We ran HISS on the (11-20) surface of CdHgZn3Te5 [R3m] (8.8 Å film) and found that its theoretical E_g^dir is 2.396 eV.